We ran r²SCAN+rVV10 on BiNiO3 (bismuth nickelate) in P21/c, No. 14 and found that its width of the photon-energy range with indefinite permittivity is 0.00 eV, its C* value in CIELAB colour space is 6, its lightness L* is 59, its CIELAB a* is 2, its b* value is 6 and its solar absorptance αs (flat surface) is 64 %.
We ran r²SCAN+rVV10 on ZrPd2 intermetallic in Immm, No. 71 and found that its width of the photon-energy range with indefinite permittivity is 0.00 eV, its C* value in CIELAB colour space is 6, its lightness L* is 68, its CIELAB a* is 1, its b* value is -5 and its smallest principal value of ħω_p is 3.66 eV.
We ran DFT (r2SCAN) on Sc2Co3Si5 (scandium cobalt silicide) in C2/c, No. 15 and found that its width of the photon-energy range with indefinite permittivity is 0.00 eV, its C* value in CIELAB colour space is 2, its lightness L* is 74.3, its CIELAB a* is 0.00, its b* value is 2 and its smallest principal value of ħω_p is 1.63 eV.
We ran DFT (r2SCAN) on TlHo5Te4 (thallium holmium telluride) in I4/m, No. 87 and found that its width of the photon-energy range with indefinite permittivity is 0.00 eV, its C* value in CIELAB colour space is 8, its lightness L* is 67.9, its CIELAB a* is 0.00, its b* value is 8 and its smallest principal value of ħω_p is 3.39 eV.
We ran DFT (r2SCAN) on Fe2Ni3 in I4/mmm and found that its width of the photon-energy range with indefinite permittivity is 0.00 eV, its C* value in CIELAB colour space is 5, its lightness L* is 84, its CIELAB a* is -4, its b* value is 3 and its smallest principal value of ħω_p is 6.03 eV.
When Ta4GeB in P4/mcc is calculated with DFT (r2SCAN), the width of the photon-energy range with indefinite permittivity is 0.00 eV, the C* value in CIELAB colour space is 3, the lightness L* is 78, the CIELAB a* is 0.00, the b* value is 3 and the smallest principal value of ħω_p is 3.04 eV.
We ran DFT (r2SCAN) on NbCr2 in P63/mmc and found that its width of the photon-energy range with indefinite permittivity is 0.00 eV, its C* value in CIELAB colour space is 2, its lightness L* is 83.2, its CIELAB a* is -1, its b* value is -1 and its smallest principal value of ħω_p is 2.95 eV.
When Sb4AsSe7 in P-3m1, No. 164 is calculated with DFT (r2SCAN), the width of the photon-energy range with indefinite permittivity is 0.00 eV, the C* value in CIELAB colour space is 3, the lightness L* is 85, the CIELAB a* is -3, the b* value is 1 and the smallest principal value of ħω_p is 1.47 eV.
We ran r²SCAN+rVV10 on Ag3SbTe4 in C2/m, No. 12 and found that its width of the photon-energy range with indefinite permittivity is 0.00 eV, its C* value in CIELAB colour space is 4, its lightness L* is 81, its CIELAB a* is -4, its b* value is -1 and its smallest principal value of ħω_p is 3.75 eV.
When Mn3Al2B2 (manganese aluminum boride) in Cmmm, No. 65 is calculated with DFT (r2SCAN), the width of the photon-energy range with indefinite permittivity is 0.00 eV, the C* value in CIELAB colour space is 6, the lightness L* is 74, the CIELAB a* is 3, the b* value is 5 and the smallest principal value of ħω_p is 2.95 eV.
We ran DFT (r2SCAN) on BaPd intermetallic in Cmcm, No. 63 and found that its width of the photon-energy range with indefinite permittivity is 0.00 eV, its C* value in CIELAB colour space is 4, its lightness L* is 71, its CIELAB a* is 0.00, its b* value is 4 and its smallest principal value of ħω_p is 1.42 eV.
We ran r²SCAN+rVV10 on Ti3Sn intermetallic in Pm-3m, No. 221 and found that its width of the photon-energy range with indefinite permittivity is 0.00 eV, its C* value in CIELAB colour space is 5, its lightness L* is 79, its CIELAB a* is -2, its b* value is 5 and its smallest principal value of ħω_p is 3.47 eV.